Computed values

| formula | space group | system | theory | result |
|---|---|---|---|---|
| EuCuGa2 | Cmcm | (010) surface | DFT (r2SCAN) | adsorption energy of the undissociated CH4 molecule with the r²SCAN meta-GGA -0.19 eV |
| Ta2CoSi2 | C2/m, No. 12 | - | DFT (r2SCAN) | crystal density 11.37 g/cm³; energy above the convex hull of competing phases 37 meV/atom; E_coh 6.59 eV per atom; DOS at EF 0.28 per eV per atom |
| Hf2AlN MAX phase | - | isolated Cl impurity | DFT (r2SCAN) | ΔH_sol(Cl on N site) 1.18 eV; solution energy of Cl on the N site at saturation 3.74 eV; relaxation volume of Cl on the N site 9.4 Å^3 |
| La3Mg4Sn4 | Immm, No. 71 | - | DFT (r2SCAN) | cell volume per atom 27.7 Å³ per atom |
| NaBiO2 | C2/c | - | the study of doping limits (r2SCAN, against HSE06's band edges) | n-type Fermi-level pinning position below the conduction band edge -0.13 eV; p-type Fermi-level pinning energy above the valence-band maximum 0.46 eV |
| chalcopyrite CdSnP2 | I-42d | (001) surface | the study of adsorption in HSE06 (starting from r2SCAN's structures) | CO adsorption energy (HSE06) -0.14 eV |
| BiOS | I4/mmm, No. 139 | - | rev-vdW-DF2 | crystal density 7.49 g/cm³; energy above the convex hull of competing phases 41 meV/atom |
| In2SnTe | I-42d | - | HSE06 with spin-orbit coupling where it matters, at 300 K | hole density-of-states effective mass (HSE06) 0.61 mₑ |
| Mg2Si2As3P | C2 | - | DFT (r2SCAN) | formation energy from the elements -0.45 eV per atom |
| (21-30) Ta2V3Si surface | P63/mmc, No. 194 | - | DFT (PBEsol) | surface formation energy 2.94 J/m^2 |
| MgAlBO4 | Pnma, No. 62 | - | DFT (r2SCAN) | G 122 GPa; modulus of elasticity 299 GPa |
| (001) Ba3ZnO4 surface | Pnma, No. 62 | - | DFT (r2SCAN) | surface formation energy 0.58 J/m^2 |
| Sr2CdIrO6 | P21/c | - | DFT (r2SCAN) | K0 133 GPa |
| LiIr | P-6m2, No. 187 | - | DFT (r2SCAN) | formation energy from the elements -0.26 eV per atom |
| Ba2NiZn | R3m, No. 160 | - | r2SCAN+rVV10 | cell volume per atom 34.6 Å³ per atom |
| B2AsP | I-42d | - | DFT (r2SCAN) | K0 155 GPa |